DFT results

compound & case & method & remark & result \\
\hline
amorphous indium gallium zinc oxide with an atomic ratio of In:Ga:Zn = 1:3:2 & O atom (bonded to 2 In and 1 Zn at 1.92 to 2.06 Å), quenched sample no. 4, free of defects & DFT-r2SCAN & such values missed their lab check; a learned potential made the glass & quadrupole coupling C_Q of ¹⁷O 6.19 MHz; field-gradient asymmetry η 0.41 \\
amorphous indium zinc oxide with an atomic In:Zn ratio of 1:1 & O atom (bonded to 3 In and 1 Zn; 3.58 Å from the defect) at interstitial H (charge -1; as a hydroxyl; nearest metals In at 2.6 Å, In at 2.6 Å, Zn at 2.7 Å, In at 2.7 Å and In at 2.9 Å) & LAK on r²SCAN geometries & such values missed their lab check; a learned potential made the glass; it may ionize in a larger cell; metals trap two of the electrons, and in HSE06 such forms are almost never as stable as charge +1 & quadrupole coupling C_Q of ¹⁷O -1.18 MHz \\
amorphous InGaZnO4 of low density (5.53 g/cm³) & O atom (bonded to 4 In; to 3 In without the defect; 3.69 Å from the defect) at an O vacancy (charge 0; the missing O was bonded to 3 In; nearest metals In at 1.8 Å, In at 2.3 Å, In at 2.3 Å, Ga at 3.6 Å and Zn at 3.6 Å) & LAK on r²SCAN geometries & such values missed their lab check; a learned potential made the glass & quadrupole coupling C_Q of ¹⁷O 3.57 MHz \\
amorphous indium gallium zinc oxide with an atomic ratio of In:Ga:Zn = 4:2:3 & O atom (bonded to 2 In and 1 Zn; 3.05 Å from the defect) at an O vacancy (charge 0; the missing O was bonded to 2 In and 2 Zn; nearest metals In at 2.1 Å, Zn at 2.1 Å, Zn at 2.6 Å, In at 3.2 Å and In at 3.5 Å) & LAK on r²SCAN geometries & such values missed their lab check; a learned potential made the glass; it may ionize in a larger cell; includes a lasting rearrangement of the glass & quadrupole coupling C_Q of ¹⁷O -4.38 MHz \\
amorphous indium gallium zinc oxide with an atomic ratio of In:Ga:Zn = 3:1:2 & O atom (bonded to 3 Ga at 1.87 to 2.01 Å), quenched sample no. 3, free of defects & DFT-r2SCAN & such values missed their lab check; a learned potential made the glass & quadrupole coupling C_Q of ¹⁷O 5.06 MHz; field-gradient asymmetry η 0.39 \\
amorphous indium zinc oxide with an atomic In:Zn ratio of 1:2 & O atom (bonded to 2 In and 2 Zn; 3.05 Å from the defect) at interstitial H (charge -1; as H on metal; nearest metals Zn at 1.6 Å, Zn at 1.8 Å, Zn at 2.3 Å, Zn at 3.1 Å and In at 3.3 Å) & DFT-r2SCAN & such values missed their lab check; a learned potential made the glass; usually not the lowest form at this charge; includes a lasting rearrangement of the glass & quadrupole coupling C_Q of ¹⁷O 2.51 MHz; field-gradient asymmetry η 0.70 \\
amorphous gallium zinc oxide with an atomic Ga:Zn ratio of 1:1 & O atom (bonded to 1 Ga and 3 Zn at 1.86 to 2.19 Å), quenched sample no. 2, free of defects & HSE06 on r²SCAN geometries & such values missed their lab check; a learned potential made the glass & quadrupole coupling C_Q of ¹⁷O 2.97 MHz \\
amorphous indium gallium zinc oxide with an atomic ratio of In:Ga:Zn = 1:1:2 & O atom (bonded to 3 In and 1 Zn; 3.03 Å from the defect) at an O vacancy (charge 0; the missing O was bonded to 1 Ga and 2 Zn; nearest metals Ga at 1.5 Å, Zn at 1.6 Å, Zn at 1.7 Å, Zn at 3.2 Å and Ga at 3.3 Å) & DFT-r2SCAN & such values missed their lab check; a learned potential made the glass; the sign means little, as η is near 1 & quadrupole coupling C_Q of ¹⁷O -3.22 MHz; field-gradient asymmetry η 0.93 \\
amorphous indium gallium zinc oxide with an atomic ratio of In:Ga:Zn = 2:1:1 & O atom (bonded to 2 In and 2 Zn; 3.83 Å from the defect) at interstitial H (charge -1; as H on metal; nearest metals Zn at 1.6 Å, In at 2.0 Å, In at 2.4 Å, Zn at 2.8 Å and Ga at 3.7 Å) & HSE06 on r²SCAN geometries & such values missed their lab check; a learned potential made the glass; usually not the lowest form at this charge; includes a lasting rearrangement of the glass & quadrupole coupling C_Q of ¹⁷O -2.88 MHz \\
amorphous In-Ga-Zn oxide (In:Ga:Zn = 10:1:1) & O atom (bonded to 3 In; 3.68 Å from the defect) at an O vacancy (charge 0; the missing O was bonded to 3 In; nearest metals In at 2.0 Å, In at 2.1 Å, In at 2.3 Å, In at 2.9 Å and Zn at 3.2 Å) & LAK on r²SCAN geometries & such values missed their lab check; a learned potential made the glass; it may ionize in a larger cell & quadrupole coupling C_Q of ¹⁷O 3.49 MHz \\
amorphous indium gallium zinc oxide with an atomic ratio of In:Ga:Zn = 1:1:4 & O atom (bonded to 2 Ga and 2 Zn at 1.87 to 2.12 Å), quenched sample no. 2, free of defects & r²SCAN with semicore states & such values missed their lab check; a learned potential made the glass & quadrupole coupling C_Q of ¹⁷O 2.89 MHz \\
amorphous gallium zinc oxide with an atomic Ga:Zn ratio of 1:2 & O atom (bonded to 1 Ga and 3 Zn at 1.87 to 2.09 Å), quenched sample no. 2, free of defects & DFT-r2SCAN & such values missed their lab check; a learned potential made the glass & quadrupole coupling C_Q of ¹⁷O -3.20 MHz; field-gradient asymmetry η 0.50 \\
amorphous indium zinc oxide with an atomic In:Zn ratio of 1:3 & O atom (bonded to 2 In and 2 Zn; 3.43 Å from the defect) at interstitial H (charge +1; as a hydroxyl; nearest metals Zn at 2.5 Å, In at 2.6 Å, Zn at 2.6 Å, Zn at 2.6 Å and Zn at 2.6 Å) & HSE06 on r²SCAN geometries & such values missed their lab check; a learned potential made the glass & quadrupole coupling C_Q of ¹⁷O 2.54 MHz \\
amorphous In-Ga-Zn oxide (In:Ga:Zn = 5:1:6) & O atom (bonded to 2 In and 1 Zn at 1.94 to 2.20 Å), defect-free, quenched sample 1 & LAK on r²SCAN geometries & such values missed their lab check; a learned potential made the glass; the sign means little, as η is near 1 & quadrupole coupling C_Q of ¹⁷O 3.16 MHz \\
amorphous indium gallium zinc oxide with an atomic ratio of In:Ga:Zn = 2:1:3 & O atom (of a hydroxyl; neighbours Zn at 1.98 Å (which has 4 O), In at 2.17 Å (4 O), In at 2.21 Å (6 O); H at 1.012 Å; 1.01 Å from the defect) at interstitial H (charge -1; as a hydroxyl; nearest metals Zn at 2.4 Å, Ga at 2.5 Å, In at 2.7 Å, In at 2.7 Å and In at 2.7 Å) & DFT-r2SCAN & such values missed their lab check; a learned potential made the glass; metals trap two of the electrons, and in HSE06 such forms are almost never as stable as charge +1; includes a lasting rearrangement of the glass & quadrupole coupling C_Q of ¹⁷O -3.19 MHz; field-gradient asymmetry η 0.38 \\
amorphous indium gallium zinc oxide with an atomic ratio of In:Ga:Zn = 3:2:1 & O atom (bonded to 2 In and 1 Ga at 1.81 to 2.15 Å) (the higher in coupling of 2 such), quenched sample no. 1, free of defects & LAK on r²SCAN geometries & such values missed their lab check; a learned potential made the glass & quadrupole coupling C_Q of ¹⁷O 4.45 MHz \\